First-principles data

compound, space group, system, theory, result
(100)-oriented CoFePt surface, "I4mm, #107", 6.7 Å film, GGA-PBEsol, average distance from each atom to its closest neighbor 2.395 Å; height difference between the highest and lowest nuclei in the film 5.268 Å; minimum interatomic distance 2.255 Å
(010)-oriented Cd3Se2Te3Zn2 surface, "Imm2, #44", 8.7 Å film, HSE, average distance from each atom to its closest neighbor 2.619 Å; height difference between the highest and lowest nuclei in the film 7.513 Å; minimum interatomic distance 2.423 Å
(10-10)-oriented CdCuGd surface, "P-62m, #189", 19.2 Å film, GGA-PBEsol, average distance from each atom to its closest neighbor 2.783 Å; height difference between the highest and lowest nuclei in the film 17.72 Å; minimum interatomic distance 2.675 Å
RuNiSi, -, "(001) film, about 10 Å thick (on the ordered crystal's own axes), with Co for the outermost Ni", GGA-PBEsol, average distance from each atom to its closest neighbor 2.328 Å; vertical distance between the top and bottom atoms 9.417 Å; dNN between a substituted site and the rest of the film 2.215 Å
Mg4Au3In, R-3m, "(10-10) surface, 4.1 Å film", r²SCAN, average distance from each atom to its closest neighbor 2.730 Å; height difference between the highest and lowest nuclei in the film 3.610 Å; minimum interatomic distance 2.628 Å
RuO2 (ruthenium oxide), "P42/mnm, #136", "(100) facet, 6.7 Å film", r²SCAN, average distance from each atom to its closest neighbor 1.911 Å; height difference between the highest and lowest nuclei in the film 6.376 Å; minimum interatomic distance 1.895 Å
(10-10)-oriented C14 TiZn2 surface, -, 4.3 Å film, GGA-PBEsol, average distance from each atom to its closest neighbor 2.519 Å; height difference between the highest and lowest nuclei in the film 3.166 Å; minimum interatomic distance 2.424 Å
(10-10)-oriented CdS3Zn2 surface, "P31m, #157", 11.7 Å film, HSE, average distance from each atom to its closest neighbor 2.344 Å; height difference between the highest and lowest nuclei in the film 10.12 Å; minimum interatomic distance 2.261 Å
(010)-oriented Ag2GeS3 surface, "Imm2, #44", 11.6 Å film, HSE, average distance from each atom to its closest neighbor 2.300 Å; height difference between the highest and lowest nuclei in the film 9.755 Å; minimum interatomic distance 2.146 Å
TiAl (titanium monoaluminide), "I41/amd, #141", "(001) facet, 10.9 Å film", r²SCAN, average distance from each atom to its closest neighbor 2.717 Å; height difference between the highest and lowest nuclei in the film 8.719 Å; minimum interatomic distance 2.716 Å
(11-20)-oriented CoNi2Ru surface, "R-3m, #166", 7.6 Å film, GGA-PBEsol, average distance from each atom to its closest neighbor 2.380 Å; height difference between the highest and lowest nuclei in the film 6.228 Å; minimum interatomic distance 2.306 Å
K2CN2 (potassium carbodiimide), "C2/m, #12", "(100) facet, 10.9 Å film", HSE, average distance from each atom to its closest neighbor 1.847 Å; height difference between the highest and lowest nuclei in the film 10.21 Å; minimum interatomic distance 1.228 Å
Ir (iridium), -, "film with its surfaces parallel to the (0001) planes, about 13 Å thick, with Pd for the outermost Ir", GGA-PBEsol, average distance from each atom to its closest neighbor 2.676 Å; vertical distance between the top and bottom atoms 11.02 Å; dNN between a substituted site and the rest of the film 2.730 Å
(001)-oriented Mg2Pd3Zn4 surface, "C2/m, #12", 15.0 Å film, r²SCAN, average distance from each atom to its closest neighbor 2.601 Å; height difference between the highest and lowest nuclei in the film 13.86 Å; minimum interatomic distance 2.504 Å
(11-20)-oriented ordered In0.5Ga0.5P surface, "R-3m, #166", 8.0 Å film, HSE, average distance from each atom to its closest neighbor 2.317 Å; height difference between the highest and lowest nuclei in the film 6.804 Å; minimum interatomic distance 2.176 Å
(11-20)-oriented InSc2Se surface, "P63/mmc, #194", 7.3 Å film, r²SCAN, average distance from each atom to its closest neighbor 2.691 Å; height difference between the highest and lowest nuclei in the film 6.079 Å; minimum interatomic distance 2.600 Å
ScGe, Pnma, "(001) surface, 8.1 Å film", r²SCAN, average distance from each atom to its closest neighbor 2.654 Å; height difference between the highest and lowest nuclei in the film 7.086 Å; minimum interatomic distance 2.546 Å
(010)-oriented La2MgO6Pt surface, "P21/c, #14", 11.3 Å film, HSE, average distance from each atom to its closest neighbor 2.063 Å; height difference between the highest and lowest nuclei in the film 10.42 Å; minimum interatomic distance 1.917 Å
Ce2O2S, P-3m1, "(11-20) surface, 3.9 Å film", GGA-PBEsol, average distance from each atom to its closest neighbor 2.278 Å; height difference between the highest and lowest nuclei in the film 2.039 Å; minimum interatomic distance 2.145 Å
ScMnGe, P4/nmm, "(001) surface, 6.7 Å film", GGA-PBEsol, average distance from each atom to its closest neighbor 2.561 Å; height difference between the highest and lowest nuclei in the film 4.214 Å; minimum interatomic distance 2.480 Å
(100)-oriented Pt5Sc2Zn surface, "Pbam, #55", 11.1 Å film, r²SCAN, average distance from each atom to its closest neighbor 2.650 Å; height difference between the highest and lowest nuclei in the film 10.45 Å; minimum interatomic distance 2.535 Å
PtAg, P4/nmm, "(110) surface, 3.9 Å film", r²SCAN, average distance from each atom to its closest neighbor 2.738 Å; height difference between the highest and lowest nuclei in the film 2.038 Å; minimum interatomic distance 2.641 Å
HfTa2Mn3, P4/mmm, "(110) surface, 8.6 Å film", r²SCAN, average distance from each atom to its closest neighbor 2.623 Å; height difference between the highest and lowest nuclei in the film 6.866 Å; minimum interatomic distance 2.582 Å
(100)-oriented MnNb8 surface, "I4/mmm, #139", 9.7 Å film, r²SCAN, average distance from each atom to its closest neighbor 2.682 Å; height difference between the highest and lowest nuclei in the film 7.832 Å; minimum interatomic distance 2.556 Å